Ta3Mn7FeAl (P3m1)
functional: r2SCAN
crystal density: 9.98 g/cc
formation energy with respect to competing phases: 80 meV per atom
cohesive energy (E_coh): 4.62 eV/atom
DOS at E_F: 0.63 per eV per atom

ThTe (Pm-3m)
functional: r2SCAN+rVV10
crystal density: 10.50 g/cc
formation energy with respect to competing phases: -93 meV per atom
cohesive energy (E_coh): 5.71 eV/atom
DOS at E_F: 0.42 per eV per atom
measured: density = 10.65 g/cm³ (CsCl type, X-ray density)